LAK predicts that Lu5Ni2In4 (Pbam, no. 55) (relaxed using the r2SCAN functional, c the shortest axis and b the longest) has a (ρ₀λ)_a, constant mean free path of 24.2 ×10⁻¹⁶ Ω m², a ρ₀λ product along b (constant mean free path approximation) of 47.2 ×10⁻¹⁶ Ω m², a resistivity–mean free path product for transport along c, constant-λ approximation of 12.2 ×10⁻¹⁶ Ω m² and a resistivity scaling figure of merit ρλ (constant-λ approximation, from orientation-averaged σ) of 20.8 ×10⁻¹⁶ Ω m². r²SCAN + spin-orbit coupling predicts that YNi2P2 (I4/mmm, no. 139) (cell and coordinates from the r²SCAN meta-GGA) has a (ρ₀λ)_a, constant mean free path of 17.5 ×10⁻¹⁶ Ω m², a resistivity–mean free path product for transport along c, constant-λ approximation of 12.9 ×10⁻¹⁶ Ω m² and a resistivity scaling figure of merit ρλ (constant-λ approximation, from orientation-averaged σ) of 15.7 ×10⁻¹⁶ Ω m². LAK gives Zr4NiP (P4/mcc) (r2SCAN structure) a (ρ₀λ)_a, constant mean free path of 20.9 ×10⁻¹⁶ Ω m², a resistivity–mean free path product for transport along c, constant-λ approximation of 15.9 ×10⁻¹⁶ Ω m² and a resistivity scaling figure of merit ρλ (constant-λ approximation, from orientation-averaged σ) of 18.9 ×10⁻¹⁶ Ω m². DFT (r2SCAN) gives YRh5 (P6/mmm) (remark: not checked against measurements; the phonons aren't converged; the lattice has imaginary phonons at 295 K in one or more functionals) a (ρ₀λ)_a, constant mean free path of 8.62 ×10⁻¹⁶ Ω m², a resistivity–mean free path product for transport along c, constant-λ approximation of 5.46 ×10⁻¹⁶ Ω m² and a product of bulk resistivity and electron mean free path, averaged over current directions, with constant mean free path of 7.23 ×10⁻¹⁶ Ω m². LAK gives V3Co (Pm-3n) (r2SCAN structure) a ρ₀λ product (constant mean free path approximation) of 14.9 ×10⁻¹⁶ Ω m². DFT (PBEsol) gives Y2Ru3Ge5 (Ibam, no. 72) (relaxed using the r2SCAN functional, c the shortest axis and b the longest) a (ρ₀λ)_a, constant mean free path of 79.9 ×10⁻¹⁶ Ω m², a ρ₀λ product along b (constant mean free path approximation) of 192 ×10⁻¹⁶ Ω m², a resistivity–mean free path product for transport along c, constant-λ approximation of 53.6 ×10⁻¹⁶ Ω m² and a resistivity scaling figure of merit ρλ (constant-λ approximation, from orientation-averaged σ) of 82.5 ×10⁻¹⁶ Ω m². DFT (PBEsol) predicts that Ta2Te3 (C2/m, no. 12) (r2SCAN-relaxed structure, b < c < a) (remark: without dispersion, so weakly bound layers or chains may lie too far apart) has a resistivity scaling figure of merit ρλ (constant-λ approximation, from orientation-averaged σ) of 55.4 ×10⁻¹⁶ Ω m². DFT (r2SCAN) gives full-Heusler LiRhGa2 (remark: not checked against measurements) a ρ₀λ product (constant mean free path approximation) of 8.20 ×10⁻¹⁶ Ω m². DFT (PBEsol) gives gamma-MoC (cell and coordinates from the r²SCAN meta-GGA) a (ρ₀λ)_a, constant mean free path of 15.4 ×10⁻¹⁶ Ω m², a resistivity–mean free path product for transport along c, constant-λ approximation of 18.9 ×10⁻¹⁶ Ω m² and a resistivity scaling figure of merit ρλ (constant-λ approximation, from orientation-averaged σ) of 16.4 ×10⁻¹⁶ Ω m². hybrid DFT (HSE06) gives HfRhGe (P-62m) (r2SCAN structure) a (ρ₀λ)_a, constant mean free path of 27.1 ×10⁻¹⁶ Ω m², a resistivity–mean free path product for transport along c, constant-λ approximation of 13.5 ×10⁻¹⁶ Ω m² and a resistivity scaling figure of merit ρλ (constant-λ approximation, from orientation-averaged σ) of 20.3 ×10⁻¹⁶ Ω m². DFT (r2SCAN) predicts that LuRu2Si2 (I4/mmm, no. 139) (cell and coordinates from the r²SCAN meta-GGA) has a (ρ₀λ)_a, constant mean free path of 15.5 ×10⁻¹⁶ Ω m², a resistivity–mean free path product for transport along c, constant-λ approximation of 10.0 ×10⁻¹⁶ Ω m² and a resistivity scaling figure of merit ρλ (constant-λ approximation, from orientation-averaged σ) of 13.1 ×10⁻¹⁶ Ω m². DFT (PBEsol) predicts that Mo3B2 (P4/mbm, no. 127) (cell and coordinates from the r²SCAN meta-GGA) has a (ρ₀λ)_a, constant mean free path of 8.12 ×10⁻¹⁶ Ω m², a resistivity–mean free path product for transport along c, constant-λ approximation of 11.0 ×10⁻¹⁶ Ω m² and a resistivity scaling figure of merit ρλ (constant-λ approximation, from orientation-averaged σ) of 8.90 ×10⁻¹⁶ Ω m².